First-principles data

formula  case  method  remark  result
perovskite SrHfO3 with 1 C for Hf in 8 formula units  stress-free, space group P1, pseudocubic axes a ≤ b ≤ c  PBEsol on r2SCAN+rVV10 geometries  not checked against measurements  mean Born dynamical charge of strontium in the a direction 2.51 e; average Born effective charge of Sr along the b axis 2.51 e; mean strontium Born dynamical charge along c 2.55 e; mean Born dynamical charge of hafnium in the a direction 5.32 e; average Born effective charge of Hf along the b axis 5.34 e; mean hafnium Born dynamical charge along c 5.32 e
Ca-alloyed RP Sr₅Ti₄O₁₃ (2 Sr → Ca per 2 f.u.)  lowest arrangement found, stress-free, space group Cc, the ideal Ruddlesden-Popper cell's axes a ≤ b  PBEsol on r2SCAN+rVV10 geometries  not checked against measurements  mean Born dynamical charge of strontium in the a direction 2.50 e; average Born effective charge of Sr along the b axis 2.50 e; mean strontium Born dynamical charge along c 2.51 e; mean Born dynamical charge of calcium in the a direction 2.33 e; average Born effective charge of Ca along the b axis 2.33 e; mean calcium Born dynamical charge along c 3.16 e